Simulation summary

With harmonic transition-state theory on r2SCAN+rVV10//rev-vdW-DF2, we obtain for the reaction PhEt* + O* → cyclo[C(CH2CH2)CHCHCHCHCH]* + OH* on Ru(10-15) (PhEt: ethylbenzene) (remark: the same calculation in rev-vdW-DF2 missed its lab check on barriers) a log10 of the forward rate coefficient in s⁻¹ per surface site at 200 °C, for unit coverages of the reactants of -3.7, a log10 of the forward rate coefficient in s⁻¹ per surface site at 300 °C, for unit coverages of the reactants of -1.0, a log10 of the forward rate coefficient in s⁻¹ per surface site at 400 °C, for unit coverages of the reactants of 1.0 and a log10 of the backward rate constant in site⁻¹ s⁻¹ at 300 °C and unit coverages of -0.3.